Relaxed structures from a DFT study of interstitial Ni in GaN (P63mc)

They can include metastable forms, forms that only their symmetry keeps from distorting, and reference structures, such as a clean host or a free molecule. Many lattices were held, and may come from another functional. Learned potentials proposed many of the starting structures, and made any amorphous part.

A supercell with the defect (78 Ga, 78 N and 1 Ni atoms), relaxed in r2SCAN:
157
Lattice="11.1438 -2.7574 5.1846 -1.592 -8.2721 10.3692 6.3679 -5.5148 -10.3692" pbc="T T T"
N 7.891 -6.463 -8.431
Ga 6.325 -7.372 -7.778
N 6.361 -7.354 -5.825
N 9.545 -7.363 -5.794
N 12.74 -7.359 -5.815
N 4.768 -4.598 -5.82
Ga 6.365 -9.192 -5.187
Ga 11.146 -6.45 -5.17
Ga 4.772 -6.434 -5.178
Ga 7.95 -6.436 -5.178
N 6.377 -9.185 -3.24
N 9.559 -9.194 -3.229
N 12.728 -9.193 -3.228
N 15.891 -9.195 -3.232
N 4.781 -6.427 -3.228
N 7.957 -6.435 -3.228
N 11.132 -6.438 -3.224
N 3.188 -3.674 -3.235
N 6.364 -3.676 -3.224
Ga 4.804 -10.111 -2.589
Ga 7.963 -10.103 -2.608
Ga 11.143 -10.113 -2.586
Ga 14.312 -10.117 -2.59
Ga 6.367 -7.351 -2.59
Ga 9.543 -7.357 -2.588
Ga 12.718 -7.356 -2.588
Ga 15.868 -7.36 -2.587
Ga 4.774 -4.59 -2.587
Ga 7.958 -4.596 -2.593
N 6.336 -12.871 -0.684
N 7.963 -10.081 -0.667
N 3.175 -1.849 -0.668
N 4.787 -10.109 -0.636
N 11.15 -10.108 -0.632
N 14.326 -10.111 -0.636
N 9.552 -7.352 -0.637
N 12.733 -7.352 -0.638
N 3.187 -7.348 -0.636
N 6.366 -7.348 -0.639
N 4.776 -4.59 -0.635
N 7.962 -4.598 -0.642
N 11.142 -4.598 -0.643
Ga 7.927 -11.921 -0.06
Ga 4.769 -11.951 -0.001
Ga 11.147 -11.95 -0.005
Ga 14.335 -11.949 -0.003
Ga 3.205 -9.184 0.009
Ga 6.374 -9.186 0.009
Ga 9.555 -9.191 0
Ga 12.739 -9.187 0.004
Ga 4.779 -6.428 0.003
Ga 7.959 -6.435 -0.001
Ga 11.141 -6.435 0
Ga 14.323 -6.436 0.003
Ga 3.183 -3.671 -0.002
Ga 6.373 -3.677 0
Ga 9.552 -3.678 -0.004
Ga 1.582 -0.919 -0.023
Ni 8.228 -13.586 1.73
N 4.683 -11.937 1.949
N 7.699 -11.793 1.869
N 9.555 -3.678 1.948
N 11.275 -11.892 1.955
N 14.373 -11.938 1.951
N 3.179 -9.183 1.958
N 6.35 -9.154 1.957
N 9.564 -9.192 1.955
N 12.759 -9.168 1.955
N 1.584 -6.443 1.956
N 4.768 -6.426 1.953
N 7.967 -6.441 1.952
N 11.146 -6.434 1.952
N 3.161 -3.716 1.951
N 6.388 -3.705 1.952
Ga 12.821 -12.871 2.605
Ga 6.229 -12.837 2.645
Ga 4.771 -10.1 2.589
Ga 7.945 -10.073 2.594
Ga 11.176 -10.063 2.606
Ga 14.34 -10.103 2.596
Ga 9.556 -7.352 2.592
Ga 3.181 -7.348 2.595
Ga 6.361 -7.334 2.592
Ga 12.743 -7.336 2.596
Ga 1.572 -4.613 2.595
Ga 4.776 -4.594 2.587
Ga 7.974 -4.609 2.592
Ga 11.144 -4.596 2.587
Ga 3.149 -1.924 2.644
Ga 6.412 -1.879 2.604
Ga 9.851 -12.8 2.768
N 14.319 -15.627 4.543
N 4.778 -10.11 4.545
N 7.965 -10.108 4.547
N 9.552 -7.357 4.546
N 3.184 -7.349 4.546
N 6.37 -7.35 4.543
N 12.736 -7.35 4.546
N 1.589 -4.596 4.546
N 4.777 -4.593 4.541
N 7.96 -4.6 4.545
N 11.133 -4.602 4.536
N 6.349 -12.864 4.576
N 12.757 -12.865 4.557
N 9.616 -12.848 4.65
N 1.598 -10.112 4.555
N 11.154 -10.104 4.557
Ga 12.736 -14.708 5.194
Ga 4.758 -11.942 5.203
Ga 7.959 -11.946 5.176
Ga 3.188 -9.188 5.184
Ga 6.37 -9.187 5.18
Ga 9.553 -9.192 5.191
Ga 12.744 -9.181 5.191
Ga 1.589 -6.434 5.184
Ga 4.78 -6.432 5.179
Ga 7.961 -6.436 5.185
Ga 11.142 -6.435 5.184
Ga 3.185 -3.692 5.196
Ga 6.37 -3.686 5.19
Ga 9.549 -3.678 5.184
Ga 11.206 -11.918 5.255
N 12.703 -14.701 7.142
N 7.957 -11.951 7.132
N 3.188 -9.189 7.132
N 6.371 -9.19 7.131
N 9.548 -9.198 7.141
N 1.59 -6.431 7.131
N 4.785 -6.429 7.127
N 7.954 -6.438 7.138
N 11.128 -6.449 7.136
N 11.155 -11.943 7.182
Ga 9.546 -12.869 7.774
Ga 12.745 -12.87 7.795
Ga 1.591 -10.107 7.759
Ga 4.782 -10.109 7.768
Ga 7.956 -10.114 7.774
Ga 11.139 -10.104 7.793
Ga -0.009 -7.358 7.751
Ga 6.366 -7.356 7.777
Ga 9.541 -7.36 7.774
Ga 3.191 -7.345 7.755
N 4.794 -10.116 9.713
N 7.961 -10.112 9.727
N 11.141 -10.108 9.738
N 6.374 -7.353 9.732
N 9.553 -7.354 9.724
N 3.199 -7.336 9.696
Ga 3.193 -9.206 10.325
Ga 11.141 -11.953 10.359
Ga 6.371 -9.191 10.368
Ga 9.547 -9.189 10.366
N 11.141 -11.953 12.306
N 3.229 -9.377 12.289
N 6.384 -9.189 12.325
N 9.548 -9.186 12.313
Ga 7.971 -10.117 12.962
